Simulation summary

At the SCAN+rVV10 level, TaNb3S5Te3 [P3m1] shows a density of states N(E) averaged over approximately EF ± 0.4 eV of 0.687 states/eV per atom.
According to optPBE-vdW, Ni4Sn3Sb [Pmm2, #25] has a density of states N(E) averaged over approximately EF ± 0.4 eV of 0.487 states/eV per atom.
At the rVV10 level, MoSnPt3Se10 [P3m1] shows a density of states N(E) averaged over approximately EF ± 0.4 eV of 0.401 states/eV per atom.
At the DFT (r2SCAN) level, Ba5Ga5Sn [P-6m2, #187] (+1.2% equibiaxial strain in (0001)) shows a density of states N(E) averaged over approximately EF ± 0.4 eV of 0.355 states/eV per atom, an elastic strain energy of 1.992 meV/atom and a mean in-plane normal stress in the tension-positive convention of 0.836 GPa.
According to DFT-PBEsol, Ni4AgPdSn8 [C2/m, #12] (-2% equibiaxial strain in (001)) has a density of states N(E) averaged over approximately EF ± 0.4 eV of 0.350 states/eV per atom, an elastic strain energy of 8.623 meV/atom and a mean in-plane normal stress in the tension-positive convention of -3.527 GPa.
According to PBEsol+SOC, Co4Si [I4/m, #87] (FM state) has a density of states N(E) averaged over approximately EF ± 0.4 eV of 1.299 states/eV per atom, a maximum atom-resolved spin moment of 1.177 μB and a magnitude of the largest atomic orbital magnetic moment of 0.058 μB.
According to DFT (r2SCAN), Ag2CuAu9 [C2/m, #12] has a density of states N(E) averaged over approximately EF ± 0.4 eV of 0.254 states/eV per atom.
At the OFR2 level, SnPt4S7Se3 [P3m1, #156] (under 6 GPa pressure) shows a density of states N(E) averaged over approximately EF ± 0.4 eV of 0.150 states/eV per atom.
At the DFT-PBEsol level, tungsten mononitride [Pnma, #62] shows a density of states N(E) averaged over approximately EF ± 0.4 eV of 0.394 states/eV per atom.
At the BEEF-vdW level, Ti2NbCo4Ge4 [Immm, #71] (-0.75% equibiaxial strain in (010)) shows a density of states N(E) averaged over approximately EF ± 0.4 eV of 0.744 states/eV per atom.
According to hybrid DFT (HSE06), In5AlP3Sb3 [Amm2, #38] has a density of states N(E) averaged over approximately EF ± 0.4 eV of 0.292 states/eV per atom.
According to HISS, Ti2Co3Ge [P6_3/mmc, #194] (lattice parameters set to Hf2Co3Ge values) has a density of states N(E) averaged over approximately EF ± 0.4 eV of 0.580 states/eV per atom.
At the GAM level, C12H16Cl2AuN4O2 [P-1, #2] (+1.6% equibiaxial strain in (001), other strain components zero) (remark: doubtful: the average over energy may be far from the value at the Fermi level itself, and can even change the other way) shows a density of states N(E) averaged over approximately EF ± 0.4 eV of 0.074 states/eV per atom.
At the DFT (r2SCAN) level, CaCdCu4O6 [Pmm2, #25] (+1% equibiaxial strain in (001), other strain components zero) shows a density of states N(E) averaged over approximately EF ± 0.4 eV of 0.290 states/eV per atom, an elastic strain energy of 1.565 meV/atom and a mean in-plane normal stress in the tension-positive convention of 2.414 GPa.
According to HISS, InPd4BiSb2 [Cm, #8] (Imm2 configuration) has a density of states N(E) averaged over approximately EF ± 0.4 eV of 0.321 states/eV per atom.
At the optB88-vdW level, MnRh2Ga4 [P4/mmm, #123] shows a density of states N(E) averaged over approximately EF ± 0.4 eV of 0.517 states/eV per atom and a maximum atom-resolved spin moment of 2.482 μB.